At the harmonic transition-state theory on r2SCAN+rVV10//rev-vdW-DF2 level, the elementary step *PH → *H + *P on the Al/Ru-terminated (110) surface of RuAl (remark: the same calculation in rev-vdW-DF2 missed its lab check on barriers; the slab's lower magnetic state isn't used) shows a log10 k_fwd (s⁻¹) at 200 °C of 10.1, a log10 k_fwd (s⁻¹) at 300 °C of 10.6, a log10 k_fwd (s⁻¹) at 400 °C of 10.9 and a log10 of the reverse reaction rate per site in s⁻¹ at unit coverages and 300 °C of 1.2. According to PBEsol ΔSCF on r2SCAN+rVV10 geometries, a C atom (in C4H12HfN2; bonded to 3 H and N; C-N 1.46 Å; one of 3 alike) of the adsorbed product of the step Hf(NMe2)3* → Hf(NMe2)2* + NMe2* (earlier: Hf(NMe2)4 dissociates at its bond to NMe2) on bare TiN(100) surface (adsorbate coverage of 0.86 per nm²) (remark: its lab check passed, but had no case like this; the program warned about the relaxation's electronic state; the product may have lower forms) has a C 1s binding energy (referenced to the Fermi level, calibrated to one measured line) of 286.24 eV. At the PBEsol on r2SCAN geometries level, Ti-site Ag in amorphous TiB2 (arithmetic mean over sites) (remark: not checked against measurements; a learned potential made the glass) shows a ΔE_sub, reference: bulk Ag, bulk Ti of 3.35 eV. According to ωB97M-V//ωB97X-D3(BJ), gas-phase ligand exchange between GeCl4 and GeH4 to form GeHCl3 and GeH3Cl (remark: not checked against measurements) has an enthalpy change from reactants to products at 298 K of -6.6 kJ mol⁻¹, a reaction free energy ΔG at 100 °C and 1 bar of -17.2 kJ mol⁻¹, a reaction free energy ΔG at 200 °C and 1 bar of -20.1 kJ mol⁻¹, a reaction free energy ΔG at 300 °C and 1 bar of -23.0 kJ mol⁻¹ and a reaction free energy ΔG at 400 °C and 1 bar of -25.9 kJ mol⁻¹.